Calculated properties

| Crystal | System | Method | Widest C–Ir–F angle [deg] |
|---|---|---|---|
| gaseous IrF(CO)3 | name: tricarbonylfluoroiridium | ωB97X-D3(BJ) | 180 |